Relaxed structures from a DFT study of an ordered monolayer of the silanetriol C18H40O3Si (O-H* + R-Si(OH)3 → O-Si(OH)2R* + H2O, R = octadecyl) on hydroxylated rutile SnO2(110), with 4.7 terminal OH and 4.7 bridging OH per nm²

They can include metastable forms, forms that only their symmetry keeps from distorting, and reference structures, such as a clean host or a free molecule. Many lattices were held, and may come from another functional. Learned potentials proposed many of the starting structures, and made any amorphous part.

A slab (36 C, 88 H, 58 O, 2 Si and 24 Sn atoms), relaxed in rev-vdW-DF2 with the first 45 atoms held:
208
Lattice="7.8635 5.4987 0 -3.8451 5.4987 0 0 0 60" pbc="T T F"
H -3.019 5.641 1
H -0.397 7.474 1
H 2.224 9.307 1
O -0.925 6.793 1.441
O 1.696 8.625 1.441
O 4.318 10.458 1.441
H 0.099 5.422 1.69
H 2.72 7.255 1.69
H 5.341 9.088 1.69
O 0.629 4.676 2.104
O 3.25 6.509 2.104
O 5.871 8.342 2.104
O 0.581 1.953 3.237
O 3.203 3.786 3.237
O 5.824 5.619 3.237
Sn -1.187 7.276 3.388
Sn 1.434 9.109 3.388
Sn 4.056 10.941 3.388
Sn -0.587 3.626 3.462
Sn 2.034 5.459 3.462
Sn 4.655 7.292 3.462
O -1.748 5.299 3.633
O 0.873 7.132 3.633
O 3.495 8.965 3.633
O 0.795 4.442 4.742
O 3.417 6.274 4.742
O 6.038 8.107 4.742
O -0.051 0.072 5.446
O 2.571 1.905 5.446
O 5.192 3.737 5.446
O -1.353 4.724 6.71
Sn -2.531 6.41 6.744
O 1.268 6.557 6.71
Sn 0.09 8.243 6.744
O 3.89 8.39 6.71
Sn 2.711 10.076 6.744
Sn -1.915 2.737 6.799
Sn 0.706 4.57 6.799
Sn 3.328 6.403 6.799
O 0.138 2.592 6.854
O 2.76 4.425 6.854
O 5.381 6.258 6.854
O -3.81 5.448 8.051
O -1.189 7.281 8.051
O 1.433 9.114 8.051
O 0.653 4.656 8.873
O 3.267 6.488 8.875
O 5.885 8.314 8.872
Sn 2.604 1.86 10.119
O 0.548 1.998 10.067
Sn 5.23 3.688 10.142
O 3.18 3.838 10.055
Sn 7.843 5.518 10.135
O 5.791 5.663 10.054
Sn -0.627 3.683 10.188
O -1.805 5.371 10.239
Sn 2.006 5.521 10.205
Sn 4.609 7.338 10.205
O 3.44 9.032 10.246
O 0.818 7.203 10.257
O 0.761 4.51 11.504
O 5.987 8.161 11.5
O 3.361 6.349 11.551
O 2.51 2.021 12.198
O 5.143 3.838 12.244
O 7.732 5.648 12.233
O -1.422 4.799 13.237
O 1.222 6.62 13.399
O 3.822 8.47 13.369
Sn 1.275 0.978 13.493
Sn 3.892 2.806 13.503
Sn 0.64 4.641 13.572
Sn 6.529 4.654 13.586
Sn 5.883 8.329 13.562
O 0.096 2.655 13.696
Sn 3.265 6.493 13.683
O 5.329 6.303 13.791
O 2.719 4.482 13.864
O -3.737 5.509 14.931
O -1.173 7.258 14.864
O 1.445 9.048 14.924
H -0.669 6.464 15.278
H 2.005 8.31 15.384
O 0.125 5.037 15.521
O -2.141 3.13 15.562
O 3.026 7.052 15.674
H -0.553 4.379 15.807
H 4.811 8.394 15.852
H 4.335 4.469 16.22
H -1.094 2.27 16.353
Si 0.124 0.321 16.665
O -0.297 1.877 16.817
H 1.116 5.252 16.793
O 4.359 5.115 16.958
H 5.969 4.896 17.223
Si 3.138 6.235 17.155
O 3.098 10.169 17.182
H -0.669 7.186 17.255
H -1.504 4.863 17.507
O 1.716 5.539 17.534
C -2.189 5.691 17.739
H 1.716 2.36 17.975
C -1.434 7.004 18.028
H 5.484 8.174 18.033
C 3.615 7.254 18.636
H 3.042 8.197 18.623
H -2.687 5.369 18.68
H 0.718 8.475 18.742
H 5.686 6.608 18.813
C 5.103 7.545 18.853
H -0.602 3.623 19.429
C -0.732 7.017 19.387
H -0.03 6.166 19.45
H 3.218 6.663 19.486
C 3.877 2.826 19.599
H 3.168 3.677 19.565
H 2.309 9.777 20.142
H -1.481 6.882 20.194
C 5.419 8.256 20.168
H 4.839 9.198 20.226
H -0.38 2.116 20.319
C -0.953 3.065 20.318
H 1.176 4.775 20.794
H 1.517 7.499 20.932
C 0.841 8.374 20.892
C 5.515 4.153 21.039
H 5.076 7.634 21.019
H 4.842 5.032 21.059
H -3.804 5.501 21.521
C -0.625 3.867 21.575
H -1.226 4.797 21.577
H 1.463 3.308 21.739
C 0.854 4.232 21.704
H 0.161 8.273 21.762
H 2.92 6.056 22.17
H 3.198 8.75 22.27
C 2.552 9.649 22.287
C 7.274 5.393 22.427
H -0.942 3.298 22.472
H 6.635 6.296 22.462
C 1.146 5.086 22.937
H 0.515 5.995 22.905
H -2.011 6.689 22.896
H 3.245 4.589 23.103
C 2.611 5.495 23.074
H 5.759 4.049 23.187
H -2.903 4.452 23.629
H 4.659 7.328 23.555
C -3.536 5.36 23.663
C 1.201 1.094 23.801
H 0.568 2.002 23.828
H 0.835 4.532 23.846
C 2.887 6.345 24.313
H 2.252 7.251 24.285
H -0.228 7.899 24.273
H 4.986 5.85 24.471
C 4.352 6.756 24.454
H 3.698 10.758 24.569
H -1.448 3.063 24.951
H -1.113 5.66 25.012
C -1.749 6.566 25.04
C 2.98 2.306 25.176
H 2.342 3.211 25.195
H 2.577 5.782 25.217
C 4.633 7.591 25.701
H 4.005 8.502 25.684
H 1.544 9.13 25.661
C 6.101 7.99 25.847
H -2.383 6.467 25.944
H 6.729 7.079 25.864
H 0.309 4.291 26.363
H 0.665 6.887 26.4
C 0.023 7.789 26.42
C 4.746 3.534 26.559
H 4.104 4.436 26.573
H 4.32 7.021 26.599
C -1.481 3.322 27.098
H -2.105 4.236 27.077
H 3.306 10.366 27.075
H 0.611 2.801 27.267
C -0.013 3.715 27.254
H -0.614 7.691 27.321
H 2.088 5.448 27.779
H 2.425 8.118 27.79
C 1.78 9.017 27.809
H -1.803 2.753 27.993
C 6.497 4.764 27.964
H 5.853 5.664 27.974
C 0.266 4.538 28.512
H -0.341 5.462 28.486
H -2.834 6.147 28.506
H 2.347 3.982 28.735
C 1.739 4.907 28.682
H 1.135 8.911 28.704
H 3.853 6.681 29.18
H 4.171 9.355 29.205
C 3.518 10.246 29.225
C 0.353 0.508 29.38
H -0.074 3.973 29.402
H -0.279 1.408 29.467
C 2.014 5.766 29.916
H 1.403 6.686 29.857
C 3.489 6.137 30.069
H 2.866 10.128 30.111
H 4.114 5.235 30.183
H -2.851 5.958 30.274
H 1.67 5.226 30.818
H 3.661 6.78 30.946

A slab (36 C, 88 H, 58 O, 2 Si and 24 Sn atoms), relaxed in rev-vdW-DF2 with the first 45 atoms held:
208
Lattice="-9.0874 1.8329 0 1.2239 -7.3316 0 0 0 60" pbc="T T F"
H -7.037 -5.356 1
H -4.416 -3.524 1
H -1.795 -1.691 1
O -4.943 -4.205 1.441
O -2.322 -2.372 1.441
O -8.788 1.294 1.441
H -3.92 -5.576 1.69
H -1.299 -3.743 1.69
H -7.765 -0.077 1.69
O -3.39 -6.321 2.104
O -0.769 -4.488 2.104
O -7.235 -0.822 2.104
O -7.282 -3.546 3.237
O -4.661 -1.713 3.237
O -2.04 0.12 3.237
Sn -5.205 -3.722 3.388
Sn -2.584 -1.889 3.388
Sn -9.05 1.777 3.388
Sn -1.984 -5.538 3.462
Sn -8.45 -1.872 3.462
Sn -5.829 -0.04 3.462
O -5.766 -5.699 3.633
O -3.145 -3.866 3.633
O -0.524 -2.033 3.633
O -0.602 -4.723 4.742
O -7.068 -1.057 4.742
O -4.447 0.776 4.742
O 1.173 -7.26 5.446
O -5.293 -3.594 5.446
O -2.672 -1.761 5.446
Sn -6.549 -4.588 6.744
O -2.75 -4.44 6.71
Sn -3.928 -2.755 6.744
O -0.129 -2.607 6.71
Sn -1.307 -0.922 6.744
O -6.595 1.058 6.71
Sn -0.691 -4.594 6.799
Sn -7.157 -0.928 6.799
Sn -4.536 0.904 6.799
O -1.259 -6.572 6.854
O -7.725 -2.907 6.854
O -5.104 -1.074 6.854
O -5.207 -3.717 8.051
O -2.586 -1.884 8.051
O -9.052 1.782 8.051
O -3.378 -6.339 8.872
O -0.753 -4.508 8.87
O -7.218 -0.84 8.872
Sn 1.2 -7.305 10.133
Sn -5.265 -3.633 10.129
O -7.321 -3.495 10.062
Sn -2.644 -1.801 10.134
O -4.695 -1.654 10.056
O -2.077 0.178 10.064
Sn -2.035 -5.473 10.195
O -3.207 -3.784 10.233
Sn 0.596 -3.643 10.194
O -0.586 -1.957 10.245
Sn -5.873 0.025 10.201
O -5.831 -5.62 10.253
O -0.665 -4.638 11.506
O -7.121 -0.977 11.514
O -4.513 0.867 11.523
O 1.093 -7.173 12.234
O -5.359 -3.487 12.209
O -2.739 -1.648 12.229
O -2.819 -4.337 13.282
O -0.174 -2.489 13.368
O -6.693 1.131 13.376
Sn -6.607 -4.504 13.507
Sn -3.985 -2.665 13.53
Sn -1.368 -0.835 13.545
Sn -3.4 -6.3 13.616
Sn -0.768 -4.488 13.576
Sn -7.21 -0.853 13.602
O -7.798 -2.852 13.665
O -1.335 -6.496 13.822
O -5.124 -0.974 13.757
O 1.203 -7.267 14.941
O -5.232 -3.691 14.881
O -2.533 -1.948 14.936
H -4.682 -4.492 15.287
H -1.962 -2.782 15.269
O -3.821 -5.695 15.525
O -1.008 -3.917 15.533
O -7.288 -0.9 15.639
H -8.07 -1.453 15.878
H -1.323 -4.656 16.141
H -7.492 0.329 16.531
H -1.825 -1.234 16.623
Si -7.784 -5.373 16.66
H -6.842 -3.153 16.83
H 0.483 -4.954 16.898
H -5.704 -0.739 16.859
Si -3.423 -6.079 17.095
O -7.672 1.157 17.09
O -1.78 -5.901 17.209
O -1.33 -0.595 17.18
H -1.207 -6.713 17.28
C -7.719 -3.636 17.296
O -4.963 -0.342 17.368
H -4.785 -4.109 17.648
C -4.113 -4.763 18.233
H -2.301 -3.542 18.159
H -7.944 -1.305 18.308
C -7.677 -3.411 18.825
C -3.027 -3.91 18.91
H -4.109 -2.044 18.947
H -4.759 -5.242 18.989
H -6.668 -3.661 19.196
C -8.028 -1.949 19.202
H 0.714 -5.932 19.336
H -0.001 -3.726 19.508
H -2.433 -4.544 19.596
C -3.587 -2.706 19.663
H -1.677 -1.692 19.667
H -6.105 -1.268 19.891
H -7.835 0.667 19.869
H -3.362 0.053 20.202
C -7.135 -1.341 20.287
H -4.347 -3.04 20.395
C -2.493 -1.918 20.381
C -7.592 0.046 20.754
C -2.983 -0.613 21.005
H -5.626 0.918 20.987
H 0.212 -7.063 21.145
H -2.042 -2.556 21.169
H -7.084 -2.022 21.159
H -8.532 -0.048 21.33
H -6.14 -4.58 21.356
H -1.455 -5.221 21.573
C -6.536 0.764 21.6
H -3.847 -0.815 21.666
C -1.893 0.107 21.796
C -5.766 -5.224 22.176
H -3.804 -4.31 22.245
C -1.113 -5.89 22.389
H -6.223 0.103 22.433
H -8.219 -3.207 22.527
H -1.542 -0.556 22.612
H -5.504 -2.505 22.758
H -6.629 -5.385 22.851
C -4.655 -4.489 22.931
H -1.995 -6.049 23.039
H -0.814 -3.196 22.97
C -0.01 -5.192 23.182
C -5.094 -3.161 23.551
H -3.138 -2.233 23.562
H -4.26 -5.148 23.729
C -0.436 -3.853 23.778
H -7.553 -1.13 23.825
H 0.334 -5.862 23.995
H -4.825 -0.444 24.139
H -5.928 -3.341 24.257
C -3.964 -2.425 24.274
H -0.152 -1.15 24.348
H -1.291 -4.009 24.464
C -8.397 -1.302 24.52
C -4.397 -1.107 24.917
H -2.441 -0.177 24.917
H -3.538 -3.087 25.054
C 0.262 -1.806 25.139
H -6.868 0.951 25.14
H -8.003 -1.965 25.316
H -2.889 -5.72 25.5
H -5.22 -1.299 25.633
C -3.261 -0.372 25.633
H -7.322 -4.594 25.725
H -0.569 -1.982 25.849
C -7.69 0.757 25.855
C -2.473 -6.388 26.28
H -0.52 -5.45 26.313
H -2.831 -1.036 26.409
C -6.9 -5.261 26.503
H -4.954 -4.313 26.519
H -7.263 0.09 26.631
H -2.227 -3.686 26.879
C -1.349 -5.656 27.016
H -4.529 0.748 26.983
H -6.697 -2.581 27.123
H -7.729 -5.457 27.21
C -5.773 -4.53 27.232
C -1.807 -4.348 27.662
H 0.142 -3.402 27.721
H -0.923 -6.32 27.795
C -6.234 -3.231 27.891
H -4.312 -2.236 27.866
H -5.336 -5.198 28.001
H -1.578 -1.636 28.21
H -2.643 -4.558 28.357
C -0.702 -3.6 28.409
H -6.068 -0.526 28.434
H -7.039 -3.456 28.618
C -5.119 -2.456 28.592
C -1.18 -2.28 29.018
H -8.321 0.536 29.126
H -0.295 -4.248 29.21
C -5.604 -1.15 29.221
H -3.688 -0.104 29.208
H -4.659 -3.094 29.372
H -2.034 -2.479 29.69
C -0.091 -1.526 29.78
H -6.411 -1.372 29.943
C -4.498 -0.353 29.913
H -0.468 -0.573 30.185
H -4.881 0.591 30.331
H 0.289 -2.124 30.625
H -4.05 -0.929 30.74
